Simulation summary

inward B diffusion at the FM Ni(100) surface, B coverage 1.8 atoms/nm², from the most stable surface site to the most stable subsurface site up to 2.15 Å deep by rev-vdW-DF2 (remark: not checked against measurements) => Ea (overall, without ZPE) 0.85 eV, ZPE correction to the activation energy -0.02 eV, frequency factor at 300 °C 7.1e+12 s⁻¹
inward diffusion of H at the Sc-terminated ScSi(010) surface, axes c < a < b, the most weakly bound atom of an adsorbed layer of 10.3 H atoms/nm² (6 per cell), with the others left on the surface, from its most stable site on the surface to that up to 2.15 Å deep by BEEF-vdW on rescaled rev-vdW-DF2 geometries (remark: not checked against measurements) => Ea (overall, without ZPE) 1.03 eV
Ru(10-10) with 1.1 Cl per nm² on its terrace, etch step *RuOCl + *Cl → RuOCl2(g) (the Ru is an adatom, and takes Cl from the terrace), 0.92 nm² cell by RPBE//r2SCAN+rVV10 (remark: not checked against measurements; its electronic state is in doubt; r2SCAN+rVV10's magnetism here may be an artefact; the open-shell product is less sure) => max_(i<j) (Ej − Ei) along the reaction path, including desorption 5.25 eV
adsorbate-free GaP(110), etch step (*P)2(*PH)GaCl → the surface without it + GaCl(g) (GaCl leaving; once the site has reacted with 1 HCl), surface area of 1.25 nm² per cell by HSE06-D3(BJ)//r2SCAN+rVV10 (remark: not checked against measurements; a spin crossing wasn't calculated; it's only for a move to another site; the saddle may be that of another motion) => max_(i<j) (Ej − Ei) along the reaction path, including desorption 3.47 eV